crystal, space group, method, DOS within ~0.4 eV of EF [states/eV per atom], "E_mix (ref. PtAs2 and PdAs2, both Pa-3) [meV atom⁻¹]"
Pd3PtAs8 (palladium platinum arsenide), R-3, r²SCAN, 0.164, 0.806